Simulation summary

| compound | space group | case | method | result |
|---|---|---|---|---|
| MnGa₄ | No. 166 | vanadium substituting for Ga, 1 of 24 replaced | r2SCAN | density of states within about 0.4 eV of the Fermi level 0.281 states/eV per atom; spin polarisation near the Fermi level 2.91 %; net spin moment of the cell 2.672 μB; largest spin moment on one atom 2.275 μB |
| BaMg8Al4 | I4/mmm | - | MS-PBEl | density of states within about 0.4 eV of the Fermi level 0.376 states/eV per atom |